Task: estimate the r²SCAN result for orthorhombic Hf4AgN2 (Cmcm).
Answer: resistivity–mean free path product along the worst axis 32.9 ×10⁻¹⁶ Ω m²